DFT results

Task: estimate the PBEsol ΔSCF on r2SCAN+rVV10 geometries result for a Si atom (bonded to 3 Cl, and to O of the surface) of intact adsorbed SiHCl3 on bare a-InGaZnO₄ surface (coverage 0.86 per nm²) (remark: not checked against measurements; one small patch, and a learned potential made the glass; partly dissociated, with a bond stretched by over 18%; at best metastable, as a reacted form is lower).
Answer: core-level Si 2p3/2 binding-energy shift (relative to Si bonded to H and 3 Cl in gaseous SiHCl3) -0.42 eV